Simulation summary

## InGaZnO₄ (amorphous, quench rate = 270 K/ps), O atom (bonded to 1 In, 2 Ga and 1 Zn; 3.51 Å from the defect) at interstitial H (charge +1; as a hydroxyl; nearest metals Zn at 2.4 Å, Zn at 2.5 Å, Zn at 2.6 Å, Ga at 2.6 Å and In at 2.6 Å)
LAK on r2SCAN geometries results
remark: such values missed their lab check; a learned potential made the glass
¹⁷O quadrupole coupling constant (C_Q): 2.03 MHz